Computed values

[PBEsol+SOC] Mg2Co3Ga (space group R-3m), -1% biaxial strain in the (0001) plane: net moment = 0.6 μB/atom